When a Zn atom (bonded to 3 O; to 5 O without the defect; 2.40 Å from the defect) at an O vacancy holding one H (charge -1; as H on metal; the missing O was bonded to 2 Ga and 1 Zn; nearest metals Ga at 1.7 Å, Ga at 1.9 Å, Zn at 2.4 Å, Ga at 2.6 Å and Ga at 3.7 Å) in amorphous In-Ga-Zn oxide (In:Ga:Zn = 2:1:1) is calculated with LAK on r2SCAN geometries (remark: such values missed their lab check; a learned potential made the glass; the structure isn't a minimum in HSE06; metals trap two of the electrons, and in HSE06 such forms are almost never as stable as charge +1), the quadrupole coupling C_Q of ⁶⁷Zn is -24.9 MHz.

We ran DD-RSH-CAM on a Li dopant on a Si site (Li_Si) in beta-Si3N4 and found that its lowest stable charge is -3 e.

When Ti(CH3NCH2) adsorbed on the (131) surface of C54-phase TiSi2 with mixed Si/Ti termination (lattice parameters a < b < c) is calculated with RPBE//rev-vdW-DF2 (remark: the same calculation in rev-vdW-DF2 missed its lab check), the formation energy (against Ti(s), CH4(g), NH3(g) and H2(g)) is 1.79 eV.

We ran ωB97M-V//ωB97X-D3(BJ) on gaseous Ga(NEtMe)3 (name: tris(ethylmethylamido)gallium) and found that its Ga 4p share of the extra electron's orbital in the relaxed anion is 43 %, its N 2p share of the extra electron's orbital in the relaxed anion is 22 %, its Ga 4s share of the extra electron's orbital in the relaxed anion is 21 %, its H 1s share of the extra electron's orbital in the relaxed anion is 4 % and its root-mean-square radius of the extra electron's orbital in the relaxed anion is 2.2 Å.

When In2O3 (Ia-3) with La on 3.12% of the In sites (9.5×10²⁰ cm⁻³) (periodic array of neutral dopants, site beside 6 O, at the undoped r2SCAN lattice, site symmetry 2, no spin-orbit coupling) is calculated with LAK on r2SCAN geometries (remark: not checked against measurements; another form is close in energy, and other methods may prefer it), the shift on doping of the lowest level into which the valence band edge splits is -0.075 eV, the spectral weight of the lowest level into which the valence band edge splits is 14 %, the shift on doping of the second-lowest level into which the valence band edge splits is -0.006 eV and the spectral weight of the second-lowest level into which the valence band edge splits is 80 %.

When Si–Cl bond cleavage in SiH3-Cl by H2O in aqueous solution (associative route in pure H₂O, 3 explicit waters in addition to the reactants) is calculated with ωB97M-V/C-PCM//B3LYP-D4 (remark: this method missed its lab check; no saddle was found, so a constrained structure stands in for it), the Gibbs energy of the first transition state relative to the separated reactants (Si-O forms, 25 °C) is 22.7 kJ/mol.

When Ru_Pd substitutional defect in amorphous Pd80Si20 (site average) is calculated with r2SCAN (remark: this method missed its lab check; a learned potential made the glass; the electronic state varies in some hops; other atoms move most in some hops; some hops don't start from their lowest state; some hops differ from the host atom's; only 2 sites gave a value; sites were chosen for an easy hop of the host's atom), the activation energy of the vacancy hop relative to Pd's own (barrier difference less binding) is 0.05 eV.

When the reaction 9 NiSi2(s) + Ni(tmeda)Cl2(g) → 1/2 Si3N4(s) + 10 NiSi(s) + 6 SiC(s) + 1/2 SiCl4(g) + 8 H2(g) (tmeda: tetramethylethylenediamine) is calculated with rev-vdW-DF2 (remark: this method missed its lab check, putting depositions too far uphill), the electronic reaction energy is -7.24 eV, the reaction free energy with each gas at 1 bar (200 °C) is -12.92 eV, the reaction free energy with each gas at 1 bar (300 °C) is -13.72 eV and the reaction free energy with each gas at 1 bar (400 °C) is -14.54 eV.

We ran ωB97M-V//ωB97X-D3(BJ) on the gas-phase fragmentation [MoCl(CO)2]⁺ → [MoCl(CO)]⁺ + CO (remark: not checked against measurements; a ground state's spin is unsure) and found that its dissociation energy at 0 K is 1.29 eV.

We ran ωB97M-V/C-PCM//B3LYP-D4 with no outer waters and a literature proton hydration energy on the solution equilibrium C6H15NO3 ⇄ C6H14NO3⁻ + H⁺ (solvent: water) (ligand, in any protonation state: triethanolamine) (remark: the same calculation in ωB97M-V/SMD missed its lab check) and found that its pKa at 25 °C is 21.1.

We ran RPBE on r2SCAN geometries on Pt_i migration in orthorhombic nickel silicide (NiSi) (Pnma) (c > a > b) (remark: not checked against measurements) and found that its migration barrier (along [010]) is 2.60 eV, its migration barrier (within the (100) plane) is 2.73 eV, its migration barrier (in all three dimensions) is 2.79 eV, its solution energy at the highest saddle (against bulk Pt) is 2.97 eV, its energy of the true interstitial above the lowest form, where it takes a host atom's site is 1.66 eV and its migration barrier as a true interstitial, never resting on a host atom's site is 0.95 eV.

We ran r2SCAN on a single water molecule incorporated molecularly or as two hydroxyl groups in amorphous indium gallium zinc oxide (In:Ga:Zn = 3:1:1) (at a site beside a void where it rests at charge 0 as two hydroxyls, with O bonded to In at 2.15 Å, In at 2.19 Å, In at 2.23 Å, and O bonded to Ga at 2.14 Å, In at 2.25 Å, In at 2.32 Å, Fermi level at the conduction band minimum, against water vapour) (remark: a learned potential made the glass; not checked against measurements, and a related check on crystals missed; without dispersion; one site in one model) and found that its formation energy (charge 0) is -1.34 eV.

When the reaction Ru(tmm)(CO)3 → C7H5O3Ru* + H* (by C-H scission; Ru(tmm)(CO)3 = tricarbonyl(trimethylenemethane)ruthenium) at a full inhibitor layer of butanal (bound by butanal → C4H7O* + ½ H2; 5.9 per nm²) on pristine Mo(110) (10 Pa gas pressure, 1.54 nm² cell) is calculated with transition-state theory on r2SCAN+rVV10 (remark: not checked against measurements; a higher saddle may lie on the way; an unconfirmed saddle; assumes that the H is carried off; the inhibitors move aside, over an unknown barrier; with estimated vibrations), the log10 of the net rate per site in s⁻¹, ignoring competing reactions (150 °C) is -34.5, the log10 of the net rate per site in s⁻¹, ignoring competing reactions (250 °C) is -28.5 and the log10 of the net rate per site in s⁻¹, ignoring competing reactions (350 °C) is -24.4.

When an O atom (bonded to 1 Ti at 1.97 Å and 3 Hf at 2.10 to 2.82 Å; 3.1 Å from the defect's centre; 2.1 Å into the monoclinic HfO2(010) from the electrode's outer plane) at an N vacancy (in the electrode's outer plane) in a stack of TiN(001)/m-HfO2(010)/TiN(001) stack with 3.7 extra O atoms per nm² is calculated with r2SCAN ΔSCF (remark: atoms' shifts narrowly missed their lab check; one small model of the interface), the core-level O 1s binding-energy shift (relative to the same atom without the defect) is 0.18 eV.

When a free-standing fluorite (Fm-3m) CeO2(100) slab with 6 cation layers (NH3 uptake: 1 per 29 Å² per face) is calculated with one-shot HSE06 on r2SCAN+rVV10 orbitals and geometries (remark: not checked against measurements), the surface energy (mean of both faces, relative to the crystal and free NH3 at 0 K) is 1.16 J/m2, the energy relative to the bulk cubic (fluorite, Fm-3m) phase and free NH3 at 0 K is 355.1 meV per cation and the energy change from the bare film (per NH3 taken up, negative if favorable) is -0.645 eV.

We ran ωB97M-V//PBE0-D3(BJ) on the gas-phase reaction Al(C2H5)2Cp → AlCp + CH3CH2CH2CH3 (remark: not checked against measurements) and found that its reaction enthalpy at 298 K is 15.2 kJ/mol.

When CH3NHCH2 adsorbed on the Co (0001) facet is calculated with rev-vdW-DF2, the shortest bond from adsorbate C to surface Co is 2.12 Å, the shortest bond from adsorbate N to surface Co is 2.00 Å, the longest C-H bond length within the adsorbate is 1.12 Å, the C-N bond length within the adsorbate is 1.47 Å and the N-H bond length within the adsorbate is 1.02 Å.

We ran HSE06 on r2SCAN geometries on a Zn atom (neighbours O at 1.89, 1.90 and 1.94 Å; nearest metal Zn at 2.94 Å; 1.88 Å from the defect) at an O vacancy (charge +1; the missing O was bonded to 1 In, 1 Ga and 2 Zn; nearest metals Ga at 1.6 Å, Zn at 1.9 Å, Zn at 2.3 Å, In at 2.7 Å and Ga at 3.5 Å) in amorphous In-Ga-Zn-O (In:Ga:Zn = 1:3:2) (remark: a learned potential made the glass; this form is never the stable one in HSE06) and found that its net s spin on the atom (in its PAW sphere) is 0.007 electrons, its net p spin on the atom (in its PAW sphere) is 0.021 electrons and its net d spin on the atom (in its PAW sphere) is 0.016 electrons.

We ran PBEsol on rescaled r2SCAN geometries on a suspended (110)-oriented film, 0.82 nm in thickness, of cubic ruthenium silicide (RuSi) (Pm-3m) (4 ML, T = 300 K, I ∥ [001]) (remark: not checked against measurements) and found that its ballistic conductance per width is 8.83 G₀/nm, its ballistic conductance per cross-sectional area is 0.831 ×10¹⁵ S/m², its ratio to the bulk's ballistic conductance per area is 1.83 and its ratio to the bulk's conductivity (at the same constant relaxation time) is 1.12.

When a Ga atom (bonded to 4 O; 3.53 Å from the defect) at an O vacancy (charge 0; the missing O was bonded to 2 In, 1 Ga and 1 Zn; nearest metals Ga at 2.0 Å, Zn at 2.5 Å, In at 2.6 Å, In at 2.9 Å and Zn at 3.3 Å) in amorphous InGaZnO4 of low density (4.75 g/cm³) is calculated with HSE06 on r2SCAN geometries (remark: such values missed their lab check; a learned potential made the glass), the quadrupole coupling C_Q of ⁷¹Ga is 17.5 MHz.

We ran r2SCAN on an O atom (bonded to 3 In and 1 Zn; 3.16 Å from the defect) at interstitial H (charge -1; as a hydroxyl; nearest metals In at 2.6 Å, Zn at 2.6 Å, In at 2.7 Å, Zn at 2.7 Å and In at 2.8 Å) in amorphous In-Ga-Zn-O (In:Ga:Zn = 5:1:6) (remark: not checked against measurements; a learned potential made the glass; the structure isn't a minimum in HSE06; it may ionize in a larger cell; metals trap two of the electrons, and in HSE06 such forms are almost never as stable as charge +1; without the cell's charged background, about 0.2 eV higher per unit of positive charge; with the core hole its sign may differ) and found that its initial-state O 1s binding-energy shift (relative to its element's mean in the defect-free film) is 0.19 eV and its initial-state O 1s binding-energy shift (relative to the same atom without the defect) is -0.21 eV.

When a Ga atom (neighbours O at 1.85, 1.88, 1.92, 1.92 and 2.09 Å; nearest metal Ga at 2.88 Å; 4.54 Å from the defect) at an O vacancy (charge +1; the missing O was bonded to 2 Ga; nearest metals Ga at 1.7 Å, Ga at 1.9 Å, Ga at 3.0 Å, Ga at 3.5 Å and Ga at 3.6 Å) in amorphous-phase Ga2O3 is calculated with r2SCAN (remark: not checked against measurements; a learned potential made the glass; this method's Ga and In couplings were 30 to 70% too small in two measured radicals; the isotropic part lacks core polarization; this form is never the stable one in HSE06), the isotropic ⁶⁹Ga hyperfine coupling is 21.8 MHz, the principal ⁶⁹Ga hyperfine value (smallest in size) is 20.6 MHz, the principal ⁶⁹Ga hyperfine value (middle in size) is 20.9 MHz and the principal ⁶⁹Ga hyperfine value (largest in size) is 24.0 MHz.

We ran r2SCAN-D4/SMD//B3LYP-D4 with 12 explicit outer waters on the aqueous equilibrium [MnCl2(H2O)4] ⇌ [MnCl2(OH)(H2O)2]⁻ + H2O + H⁺ (remark: the same calculation in ωB97M-V/SMD missed its lab check; the method's mean absolute error on like measurements is 2.6 log units) and found that its pKa at 25 °C is 10.3.

When slip by [010] on (001) in CoSi (P213) (between atomic planes 1.28 Å apart) is calculated with PBEsol on r2SCAN geometries (remark: not checked against measurements), the unstable stacking fault energy (relaxed only along the normal) is 1822 mJ/m².

We ran r2SCAN on HSE06 geometries on a Se dopant on an O site (Se_O) in alpha-quartz SiO2 (charge -1, spin 1/2, about C1 symmetry, nucleus: Si with 3 O at 1.67 to 1.69 Å and 1 Se at 2.43 Å, with the most spin) (remark: this charge is never the stable one; the isotropic part lacks core polarization) and found that its isotropic ²⁹Si hyperfine coupling a is -1054 MHz and its axial ²⁹Si hyperfine coupling b (A∥ = a + 2b) is -38.5 MHz.

When wurtzite AlN with In on 33.3% of the cation sites ((0001) film at +2% biaxial strain, one quasi-random Al32In16N48 cell, single domain) is calculated with PBEsol (remark: the same calculation in r2SCAN+rVV10 missed its lab check), the piezoelectric constant d33,f of a clamped film (along its normal) is 6.15 pm/V.

We ran r2SCAN+rVV10 on (1,3-cyclohexadiene)(p-cymene)ruthenium adsorbed on amorphous WO3 surface bearing 4.1 OH groups per square nanometer, a model of the native oxide on W metal (in-plane cell area 1.46 nm²) (remark: not checked against measurements; an electron probably moves on adsorption; one patch of a glass that a learned potential made; the adsorbed molecule is an ion) and found that its molecular adsorption energy (negative if bound) is -1.26 eV.

We ran RPBE//rev-vdW-DF2 on SiHCl2(ads) → SiCl2(ads) + H(ads) on Si-terminated NiSi2(111) (remark: not checked against measurements) and found that its reaction energy (each species adsorbed separately) is 0.16 eV.

We ran RPBE on rescaled r2SCAN geometries on a free-standing 0.82 nm diameter [110] nanowire of WSi2 (I4/mmm) (18 atoms per repeat, as W6Si12, 300 K, current along the wire) (remark: not checked against measurements; partly reconstructed from the ideal cut) and found that its ballistic conductance is 4.74 G₀, its ballistic conductance per cross-sectional area is 0.677 ×10¹⁵ S/m², its ratio to the bulk's ballistic conductance per area is 5.10 and its ratio to the bulk's conductivity (at the same constant relaxation time) is 2.79.

When the reaction W((CH3)3CN)* → W(CH3C(CH2)(CH3)N)* + H* on W(110) is calculated with rev-vdW-DF2 (remark: the barrier may be far too high, as the path may not begin at the reactant's lowest pose), the C-H distance in the transition state (breaking bond) is 1.48 Å, the magnitude of the transition state's imaginary frequency (rigid slab) is 997 cm-1, the net Bader charge on the adsorbate in the transition state is -0.95 e and the zero-point correction to the forward barrier is -0.15 eV.

We ran HSE06 on an O vacancy defect next to a Ge dopant on an Al site (Vac_O–Ge_Al) in α-Al2O3 (R-3c) (charge -2, spin 1/2, about C1 symmetry, nucleus: Ge with 2 O at 2.13 to 2.41 Å and 2 Al at 2.34 to 2.36 Å, part of the defect and with the most spin) (remark: the sign means little, as η is near 1) and found that its quadrupole coupling eQVzz/h of ⁷³Ge is 204 MHz and its field-gradient asymmetry η is 0.98.

When a Si atom (bonded to 1 O at 1.63 Å, 1 N at 1.76 Å and 2 C at 1.86 to 1.89 Å; 1.9 Å from the defect's centre; 0.7 Å into the 4H-SiC from the interface) at a C dangling bond (backed by three Si) (charge 0; spin moment 1 μB; 0.8 Å into the 4H-SiC from the interface) in a stack of nitrided SiO2 on 4H-SiC(11-20) is calculated with HSE06 ΔSCF (remark: atoms' shifts narrowly missed their lab check; one small model of the interface; the mean of any spin-split line; the frozen core made Si's shifts 12% too large in test molecules), the core-level Si 2p binding-energy shift (relative to the same atom without the defect) is -0.01 eV.